Simulation summary

At the r2SCAN level, Ba₃Sc₂ZrO₉ (P3̄m1, no. 164) shows a plasma frequency of 1.75 eV, a rms Fermi velocity of 1.88 ×10⁵ m/s, a resistivity times mean free path of 32.3 ×10⁻¹⁶ Ω m², a lowest plasma frequency of 1.36 eV, a highest plasma frequency of 1.91 eV and a resistivity times mean free path along best axis of 27.7 ×10⁻¹⁶ Ω m². According to r2SCAN+rVV10, Tl3NbSe2S2 (Fmm2) has a mean electron effective mass of 1.30 electron masses.